DFT results

- clean α-Al2O3(0001) surface, C atom (bonded to 3 H and C; one of 2 alike) of intact adsorbed HNEt2, adsorbed at an areal density of 0.73/nm²: r2SCAN+rVV10 C-H bond distance 1.09 Å, length of the C–C bond 1.52 Å, height along the surface normal, measured from the adsorbate-free slab's topmost heavy atom 2.9 Å
- OH-terminated anatase TiO2(001) (4.7 terminal OH nm⁻²), C atom (bonded to 3 H and C) of intact adsorbed BuOH, adsorbed at an areal density of 0.78/nm²: r2SCAN+rVV10 (remark: the real surface's full reconstruction is left out) C-H bond distance 1.09 Å, length of the C–C bond 1.52 Å, height along the surface normal, measured from the adsorbate-free slab's topmost heavy atom 2.2 Å
- SiO2 (amorphous, 4.1 surface OH per nm²), C atom (in C2H8NSi; bonded to 3 H and C) of the adsorbed product of the step O-SiH2(NEt2)* → O-SiH2(NHEt)* + CH2=CH2 (earlier: SiH2(NEt2)2 binds at O-H and loses NEt2 as HNEt2), adsorbed at an areal density of 0.69/nm²: r2SCAN+rVV10 (remark: one small patch, and a learned potential made the glass; the surface is metastable, as it has a lower form; the product may have lower forms) C-H bond distance 1.09 Å, length of the C–C bond 1.52 Å, height along the surface normal, measured from the adsorbate-free slab's topmost heavy atom -0.7 Å
- hydroxylated ZnO(10-10) surface of wurtzite with 3.0 terminal OH, 3.0 bridging OH and 3.0 H2O molecules per nm², C atom (in C2H5S; bonded to 2 H, C and S) of reacted EtSH (split into C2H5S (on Zn) and H2O (with OH from the slab, with no bond to the surface)), adsorbed at an areal density of 0.75/nm²: r2SCAN+rVV10 (remark: other products may be lower) C-H bond distance 1.09 Å, length of the C–C bond 1.52 Å, C-S bond distance 1.83 Å, height along the surface normal, measured from the adsorbate-free slab's topmost heavy atom 1.7 Å